| compound | space group | case | functional | remark | CBM effective mass [m_e] |
|---|---|---|---|---|---|
| Li2Sc2SiGe3O12 | P1 | - | RPBE | - | 0.62 |
| monoclinic CdZn3Se2Te2 | Pm | - | DFT-PBEsol | - | 0.07 |
| 6R-lead diiodide | R-3m | - | DFT-PBE | - | 0.34 |
| hexagonal HfSiC2 | P63mc | (0001) biaxial strain, ε = -1.6% | DFT-PBE | doubtful | 0.29 |
| tetragonal BaSrHf2O6 | P4/mmm | +2.4% axial strain along [001] at fixed cross-section | DFT-PBEsol | - | 0.47 |
| GaAlPSb | Pmm2 | - | DFT-PBE | doubtful: the gap is so narrow that the bands may be inverted | 0.15 |
| GeSi3O8 | C2 | -0.8% uniaxial strain along [010] | DFT (r2SCAN) | - | 0.58 |
| monoclinic PbGeSiO6 | P2 | - | DFT-PBE | - | 0.65 |
| trigonal GaAlBN3 | P3m1 | - | rSCAN | - | 0.35 |
| monoclinic Pb2SSe | C2/m | - | WC | doubtful | 0.12 |
| rhombohedral Sc2InGaO6 | R3 | +1.5% biaxial strain in (0001), no Poisson relaxation | DFT (LDA) | - | 0.43 |
| orthorhombic ZrTiO4 (zirconium titanate) | Pmma | +1.5% axial strain along [010] at fixed cross-section | DFT-PBEsol | - | 0.71 |
| hexagonal BN (boron nitride) | P63/mmc | (0001) biaxial strain, ε = +1.2% | rVV10 | - | 0.56 |
| tetragonal ScNbO4 (scandium orthoniobate) | P-4m2 | - | rev-vdW-DF2 | doubtful | 0.63 |
| tetragonal ZnIn2Te4 (zinc indium telluride) | I-4 | pressurized to 6 GPa | DFT-PBEsol | doubtful | 0.21 |
| YScAl2N4 | C2 | - | PW91 | - | 0.39 |